{"formula": "In4AsP3", "sg": "I-42m", "xc": "a fit to the RPA's screening (on r2SCAN's bands)", "inverse range of the screening [Å⁻¹]": 1.18}
{"formula": "MgGa3GeN5", "sg": "Cmc21", "xc": "a fit to the RPA's screening (on r2SCAN's bands)", "inverse range of the screening [Å⁻¹]": 1.39}
{"formula": "trigonal InGeSe3", "sg": "P-31m", "xc": "a fit to the RPA's screening (on r2SCAN's bands)", "inverse range of the screening [Å⁻¹]": 1.21}
{"formula": "chalcopyrite CdSiSb2", "xc": "a fit to the RPA's screening (on r2SCAN's bands)", "inverse range of the screening [Å⁻¹]": 1.14}
{"formula": "trirutile-type Al2TeO6", "xc": "a fit to the RPA's screening (on r2SCAN's bands)", "inverse range of the screening [Å⁻¹]": 1.48}
{"formula": "orthorhombic Cs3Li2CuSeS2", "sg": "Pmmn", "xc": "a fit to the RPA's screening (on r2SCAN's bands)", "inverse range of the screening [Å⁻¹]": 1.20}
{"formula": "orthorhombic NaTlTa2O7", "sg": "Imma", "xc": "a fit to the RPA's screening (on r2SCAN's bands)", "inverse range of the screening [Å⁻¹]": 1.33}
{"formula": "perovskite SrGeO3", "xc": "a fit to the RPA's screening (on r2SCAN's bands)", "inverse range of the screening [Å⁻¹]": 1.50}
{"formula": "cubic LiAlO2", "sg": "Fd-3m", "xc": "a fit to the RPA's screening (on r2SCAN's bands)", "inverse range of the screening [Å⁻¹]": 1.49}
{"formula": "tetragonal Zn2GeSiAs4", "sg": "I-4", "xc": "a fit to the RPA's screening (on r2SCAN's bands)", "inverse range of the screening [Å⁻¹]": 1.21}
{"formula": "orthorhombic LiSrAs", "sg": "Pnma", "xc": "a fit to the RPA's screening (on r2SCAN's bands)", "inverse range of the screening [Å⁻¹]": 1.17}
{"formula": "orthorhombic Hg2Cd3Se3S2", "sg": "C222", "xc": "a fit to the RPA's screening (on r2SCAN's bands)", "inverse range of the screening [Å⁻¹]": 1.17}
{"formula": "kyawthuite (BiSbO4)", "sg": "C2/c", "xc": "a fit to the RPA's screening (on r2SCAN's bands)", "inverse range of the screening [Å⁻¹]": 1.39}
{"formula": "La2Si2O7", "sg": "C2/m", "xc": "a fit to the RPA's screening (on r2SCAN's bands)", "inverse range of the screening [Å⁻¹]": 1.38}
{"formula": "MgReCN", "sg": "P63mc", "xc": "a fit to the RPA's screening (on r2SCAN's bands)", "inverse range of the screening [Å⁻¹]": 1.49}
{"formula": "monoclinic GaAl2N3", "sg": "Cc", "xc": "a fit to the RPA's screening (on r2SCAN's bands)", "inverse range of the screening [Å⁻¹]": 1.40}
{"formula": "tetragonal BeZnSi2As4", "sg": "I-4", "xc": "a fit to the RPA's screening (on r2SCAN's bands)", "inverse range of the screening [Å⁻¹]": 1.23}
{"formula": "rhombohedral CaMgS2", "sg": "R-3m", "xc": "a fit to the RPA's screening (on r2SCAN's bands)", "inverse range of the screening [Å⁻¹]": 1.29}
{"formula": "monoclinic LuSnF7", "sg": "P2_1/c", "xc": "a fit to the RPA's screening (on r2SCAN's bands)", "inverse range of the screening [Å⁻¹]": 1.40}
{"formula": "orthorhombic Mg3BeTe4", "sg": "Pmn2_1", "xc": "a fit to the RPA's screening (on r2SCAN's bands)", "inverse range of the screening [Å⁻¹]": 1.11}
{"formula": "sulvanite Cu3NbS4", "xc": "a fit to the RPA's screening (on r2SCAN's bands)", "inverse range of the screening [Å⁻¹]": 1.29}
{"formula": "monoclinic Lu7GeNb7WO32", "sg": "P2", "xc": "a fit to the RPA's screening (on r2SCAN's bands)", "inverse range of the screening [Å⁻¹]": 1.42}
{"formula": "tetragonal In3GaN4", "sg": "I-42m", "xc": "a fit to the RPA's screening (on r2SCAN's bands)", "inverse range of the screening [Å⁻¹]": 1.32}
{"formula": "triclinic LiBTeO5", "sg": "P-1", "xc": "a fit to the RPA's screening (on r2SCAN's bands)", "inverse range of the screening [Å⁻¹]": 1.43}
{"formula": "monoclinic Ba2TiO4", "xc": "a fit to the RPA's screening (on r2SCAN's bands)", "inverse range of the screening [Å⁻¹]": 1.35}
{"formula": "monoclinic LiBaSrMg2AlN4", "sg": "P2_1/m", "xc": "a fit to the RPA's screening (on r2SCAN's bands)", "inverse range of the screening [Å⁻¹]": 1.30}
{"formula": "Al2Si2Te7", "sg": "C2", "xc": "a fit to the RPA's screening (on r2SCAN's bands)", "inverse range of the screening [Å⁻¹]": 1.13}
{"formula": "orthorhombic La3Bi5O8I4Cl4", "sg": "Cmm2", "xc": "a fit to the RPA's screening (on r2SCAN's bands)", "inverse range of the screening [Å⁻¹]": 1.28}
{"formula": "GeSeS", "sg": "P21/c", "xc": "a fit to the RPA's screening (on r2SCAN's bands)", "inverse range of the screening [Å⁻¹]": 1.20}
{"formula": "Ca6Bi2S9", "sg": "C2/c", "xc": "a fit to the RPA's screening (on r2SCAN's bands)", "inverse range of the screening [Å⁻¹]": 1.23}
{"formula": "monoclinic Ag2In2Te3S", "sg": "C2", "xc": "a fit to the RPA's screening (on r2SCAN's bands)", "inverse range of the screening [Å⁻¹]": 1.16}
{"formula": "tetragonal Na2InAlSe4", "sg": "I-42m", "xc": "a fit to the RPA's screening (on r2SCAN's bands)", "inverse range of the screening [Å⁻¹]": 1.17}